Simulation summary

At the PBEsol on HSE06 geometries level, a Co_Si center in 4H-silicon carbide (4H polytype, charge -1, spin 2, on the hexagonal site of Si, about Cs symmetry, nucleus: C with 4 Si at 1.88 to 1.89 Å, 4.77 Å from the atom with the most spin, mean of 2 alike) (remark: the ground state is unsure; not a gapped ground state in this method) shows an isotropic ¹³C hyperfine coupling a of 2.89 MHz, an axial ¹³C hyperfine coupling b (A∥ = a + 2b) of 0.62 MHz and a net spin on the atom (in its Voronoi cell) of 0.020 electrons.